Computed values

Measurements on SrSi2 (phase not stated) find a density of 3.35 g/cm³ (cubic). When SrSi2 (space group P6/mmm) is calculated with GGA-PBEsol, the density is 3.600 g/cc, the avg. NN distance rNN is 2.673 Å, the a-axis lattice constant is 4.100 Å, the lattice parameter c is 4.555 Å and the average nearest-neighbor distance at the 12-coordinate Sr site is 3.285 Å.

We ran r²SCAN on GaAl₂PAs₂ (space group Cm) (-0.75% biaxial strain in the (001) plane) and found that its hole effective mass mh* harmonically averaged over directions is 0.262 m₀.

When Ga8SeS7 (space group P3m1) (at 0.5 GPa) is calculated with PET-OMAD-S+D3(BJ) (machine-learned potential), the cell volume per atom is 20.3 Å³ per atom.

We ran LAK on epsilon-LiV₂O₅ (remark: doubtful: it includes the strain energy of another functional's geometry) and found that its formation energy is -2.60 eV/atom.